Simulation summary

According to LAK on r2SCAN geometries, an O atom (bonded to 1 In, 1 Ga and 1 Zn; 2.64 Å from the defect) at an O vacancy holding one H (charge -1; as H on metal; the missing O was bonded to 2 In, 1 Ga and 1 Zn; nearest metals Zn at 1.8 Å, Ga at 1.9 Å, In at 2.0 Å, In at 2.6 Å and In at 3.8 Å) in low-density amorphous InGaZnO<sub>4</sub> (5.24 g/cm³) (remark: such values missed their lab check; a learned potential made the glass; it may ionize in a larger cell; metals trap two of the electrons, and in HSE06 such forms are almost never as stable as charge +1) has a ¹⁷O NMR quadrupolar coupling parameter C_Q of 4.90 MHz.